According to LDA, calcium gallate [Fd-3m] (remark: without LO-TO splitting) has a top zone-centre optical mode of 706 cm⁻¹. At the r2SCAN level, LiIrTe2 [P-3m1] (remark: without LO-TO splitting) shows a top zone-centre optical mode of 250 cm⁻¹. At the optPBE-vdW level, PdAl2 [I4/mmm] (remark: without LO-TO splitting) shows a top zone-centre optical mode of 383 cm⁻¹. According to PBEsol, Mg2Sc2Ni [I4/mmm] (+1% biaxial strain in the (001) plane) (remark: without LO-TO splitting) has a top zone-centre optical mode of 276 cm⁻¹.